First-principles data

rhombohedral PdPt2RuLa6 [R3], neutral platinum vacancy defect (VPt) (next to 6 La and 1 Ru), calculated in a cell of 30 atoms / DFT (PBEsol) / density of states within about 0.4 eV of the Fermi level 0.896 states/eV per atom
orthorhombic Ir11TaNb4 [Ama2], long dopant–dopant distance / DFT-LDA / density of states within about 0.4 eV of the Fermi level 0.525 states/eV per atom
monoclinic CuPdTe4 [P2/m], neutral hydrogen in an interstitial position (H(i)), calculated in a cell of 24 atoms / HSE12s / density of states within about 0.4 eV of the Fermi level 0.434 states/eV per atom
orthorhombic MoNbTa6 [Cmmm], neutral antisite niobium on the tantalum sublattice (NbTa) (next to 8 Ta), calculated in a cell of 32 atoms / DFT (PBEsol) / density of states within about 0.4 eV of the Fermi level 1.226 states/eV per atom
orthorhombic Al9WNbTa [Fmm2], silicon atom occupying an aluminum lattice site (SiAl) (next to 8 Al, 2 Nb, 1 Ta and 1 W), 1 in every 27 substituted / r²SCAN+SOC / density of states within about 0.4 eV of the Fermi level 0.331 states/eV per atom
trigonal Ru2ScBa3O9 [P-3m1], potassium atom occupying a barium lattice site (KBa) (site 1 of 2), 1 in every 6 substituted / WC / density of states within about 0.4 eV of the Fermi level 0.475 states/eV per atom / net spin moment of the cell 0.000 μB / largest spin moment on one atom 1.149 μB
YZn2Al2 [I4/mmm] / r²SCAN+SOC / density of states within about 0.4 eV of the Fermi level 0.261 states/eV per atom
V2WTa2C5 [R3m], neutral C vacancy (site 3 of 5), 40-atom cell / HSE06 hybrid DFT (remark: doubtful: the cells may differ in a second way, such as a distortion that only some of them made, so their differences needn't come from the stated change) / density of states within about 0.4 eV of the Fermi level 0.334 states/eV per atom
orthorhombic Ga7CuBa2 [C222], zinc atom occupying a gallium lattice site (ZnGa) (site 1 of 5), 1 in every 21 substituted / r2SCAN meta-GGA / density of states within about 0.4 eV of the Fermi level 0.359 states/eV per atom
tetragonal ordered In0.75Al0.125Ga0.125As0.75P0.25 [I4/mmm] / MS1 / density of states within about 0.4 eV of the Fermi level 0.464 states/eV per atom
monoclinic ordered HfS0.75Se0.75Te0.5 [Cm] / optB86b-vdW (remark: doubtful) / density of states within about 0.4 eV of the Fermi level 0.184 states/eV per atom
tetragonal ordered Ta0.125Nb0.875 [I4/mmm], neutral nitrogen in an interstitial position (N(i)), calculated in a cell of 32 atoms / DFT-LDA / density of states within about 0.4 eV of the Fermi level 1.236 states/eV per atom
orthorhombic NbZrHf2N4 [Pmm2], tantalum atom occupying a niobium lattice site (TaNb), 1 in every 4 substituted / DFT (PBEsol) / density of states within about 0.4 eV of the Fermi level 0.329 states/eV per atom
HfIr3B4 [P-3], neutral Ir vacancy, 48-atom cell / HISS / density of states within about 0.4 eV of the Fermi level 0.155 states/eV per atom
tetragonal AgPd5Si [P4/mmm], magnesium atom occupying a silver lattice site (MgAg), 1 in every 4 substituted / r²SCAN+SOC / density of states within about 0.4 eV of the Fermi level 0.468 states/eV per atom
tetragonal Al3Au4La2Si [P-4m2], platinum atom occupying a gold lattice site (PtAu) (site 1 of 3), 1 in every 16 substituted / HISS / density of states within about 0.4 eV of the Fermi level 0.387 states/eV per atom
monoclinic Mo6Ta5Zr [C2/m], neutral antisite tantalum on the molybdenum sublattice (TaMo) (14-fold site), calculated in a cell of 24 atoms / r²SCAN+SOC / density of states within about 0.4 eV of the Fermi level 0.903 states/eV per atom
tetragonal PtCo2Ti [P42/mmc] / r2SCAN meta-GGA (remark: doubtful) / density of states within about 0.4 eV of the Fermi level 0.534 states/eV per atom / spin polarisation near the Fermi level -80.14 % / largest spin moment on one atom 1.341 μB
tetragonal SnTiSc2N [P4/mmm] / HSE06 hybrid DFT / density of states within about 0.4 eV of the Fermi level 0.645 states/eV per atom
Hf4Zr4C7N [Cm], neutral Hf vacancy (site 3 of 4), 48-atom cell / HSE06 hybrid DFT / density of states within about 0.4 eV of the Fermi level 0.228 states/eV per atom
monoclinic ordered Ag4Al1.5Ga1.5 [Pm] / r2SCAN meta-GGA / density of states within about 0.4 eV of the Fermi level 0.273 states/eV per atom / energy of mixing from Ag4Al3 and Ag4Ga3 in the R3m structure 3.454 meV/atom
cubic ordered PdAl0.9375Ga0.0625 [Fm-3m] / HSE06 hybrid DFT / density of states within about 0.4 eV of the Fermi level 0.283 states/eV per atom
triclinic In2Au2Ca [P-1] / r²SCAN+SOC / density of states within about 0.4 eV of the Fermi level 0.291 states/eV per atom
tetragonal Pd4Mo [I4/m], neutral hydrogen in an interstitial position (H(i)), calculated in a cell of 30 atoms / r2SCAN meta-GGA / density of states within about 0.4 eV of the Fermi level 0.701 states/eV per atom
TiV2MoN4 [P3m1], neutral Mo vacancy, 32-atom cell / DFT (PBEsol) / density of states within about 0.4 eV of the Fermi level 0.487 states/eV per atom
tetragonal RhNbCa [P4/nmm] / r2SCAN meta-GGA / density of states within about 0.4 eV of the Fermi level 0.666 states/eV per atom
monoclinic Fe2Sr2LiN3 [C2/c] / SOGGA / density of states within about 0.4 eV of the Fermi level 0.440 states/eV per atom / largest spin moment on one atom 1.778 μB
rhombohedral GaTiO3 [R3c] / LAK / density of states within about 0.4 eV of the Fermi level 0.556 states/eV per atom / spin polarisation near the Fermi level 99.82 % / largest spin moment on one atom 0.895 μB
NbTi3O8 [Pmm2], neutral Ti interstitial, 24-atom cell / DFT-LDA / density of states within about 0.4 eV of the Fermi level 0.697 states/eV per atom
orthorhombic Ni5B3 [Fmmm], platinum atom occupying a nickel lattice site (PtNi) (4-fold site), 1 in every 20 substituted / BEEF-vdW / density of states within about 0.4 eV of the Fermi level 0.513 states/eV per atom
Cu4Sn3Bi [Pmm2], Sb substituting for Sn (site 3 of 3), 16.7% Sb / DFT-LDA / density of states within about 0.4 eV of the Fermi level 0.341 states/eV per atom
hexagonal CuNi3Y2 [P63/mmc] / r2SCAN meta-GGA / density of states within about 0.4 eV of the Fermi level 0.570 states/eV per atom